Computed values

Task: estimate the r2SCAN+SOC result for a neutral Ag interstitial in Ba2Ag4BiAs3 (P-4m2) (30-atom cell, from the pure elements) (remark: doubtful: it includes the strain energy of another functional's geometry).
Answer: defect formation energy 1.27 eV

Q: What does hybrid DFT (HSE06) give for a neutral Li-on-Ba antisite (LiBa) (site 1 of 2) in LiBa₃Nb₂O₉ (P3̄m1) (45-atom simulation cell, with respect to the elemental phases) (remark: doubtful: it includes the strain energy of another functional's geometry)?
A: The defect formation energy is 5.77 eV.

Q: What does r2SCAN+SOC give for a neutral Pt vacancy (4-fold site) in BaPt2As2 (I4/mmm) (30-atom cell, from the pure elements) (remark: doubtful: it includes the strain energy of another functional's geometry)?
A: The defect formation energy is -0.21 eV.

Q: What does AM05 give for neutral H at an interstitial site (Hᵢ) in padmaite (PdBiSe) (24-atom simulation cell, with respect to the elemental phases) (remark: doubtful: it includes the strain energy of another functional's geometry)?
A: The defect formation energy is 0.56 eV.

Task: estimate the hybrid DFT (HSE06) result for a neutral Ge-on-Ni antisite (GeNi) (13-fold site) in dinickel germanide (Ni₂Ge) (P6̄2m) (Ge-rich limit, 27-atom supercell) (remark: doubtful: it includes the strain energy of another functional's geometry).
Answer: defect formation energy 0.69 eV

Task: estimate the hybrid DFT (HSE06) result for a neutral Nb vacancy (VNb) (site 2 of 4) in Nb₂CN (P3m1) (32-atom simulation cell, with respect to the elemental phases) (remark: doubtful: it includes the strain energy of another functional's geometry).
Answer: defect formation energy 3.29 eV

Task: estimate the DFT-PBEsol result for a neutral vanadium vacancy (Vac(V)) in V₆RhGa (Pm3̄) (32-atom simulation cell, with respect to the elemental phases).
Answer: defect formation energy 2.62 eV

Q: What does rMS-RPBEl give for a neutral Ru-on-Ga antisite (RuGa) (next to 3 Ru and 6 Sc) in ScRuGa (P6̄2m) (27-atom simulation cell, with respect to the elemental phases) (remark: doubtful: it includes the strain energy of another functional's geometry)?
A: The defect formation energy is 1.72 eV.

Q: What does DFT-PBEsol give for a neutral W-on-Mo antisite (WMo) (next to 2 Ta and 6 W) in TaW₅Mo₆ (Immm) (24-atom simulation cell, with respect to the elemental phases)?
A: The defect formation energy is 0.07 eV.

Q: What does DFT-PBEsol give for a neutral C vacancy (VC) (next to 6 W) in Ti₂W₂C₃ (R3m) (28-atom simulation cell, with respect to the elemental phases)?
A: The defect formation energy is -0.70 eV.

Q: What does DFT-PBEsol give for a neutral Zn vacancy (VZn) (site 3 of 4) in HgZn₂Te₃ (Pm) (24-atom simulation cell, with respect to the elemental phases)?
A: The defect formation energy is 1.82 eV.

Task: estimate the WC result for a neutral Ba vacancy in Ba2Au2SnAs (P-6m2) (24-atom cell, from the pure elements) (remark: doubtful: it includes the strain energy of another functional's geometry).
Answer: defect formation energy 4.44 eV

Task: estimate the DFT (r2SCAN) result for the neutral Si self-interstitial (Siᵢ) in SnSi₁₃ (I4̄m2) (Sn-rich limit, 28-atom supercell).
Answer: defect formation energy 3.74 eV

Task: estimate the hybrid DFT (HSE06) result for a neutral Ba vacancy in BaSn2Te3 (Pmc21) (24-atom cell, from the pure elements) (remark: doubtful: it includes the strain energy of another functional's geometry).
Answer: defect formation energy 4.84 eV

Task: estimate the BEEF-vdW result for a neutral Sn-on-S antisite (SnS) (site 2 of 3) in Li₂SnS₃ (C2/c) (24-atom simulation cell, with respect to the elemental phases) (remark: doubtful: it includes the strain energy of another functional's geometry).
Answer: defect formation energy 1.85 eV

Task: estimate the hybrid DFT (HSE06) result for a neutral Te-on-Se antisite (site 1 of 3) in Cd4Hg2Se3Te3 (P3m1) (36-atom cell, from the pure elements) (remark: doubtful: it includes the strain energy of another functional's geometry).
Answer: defect formation energy 0.23 eV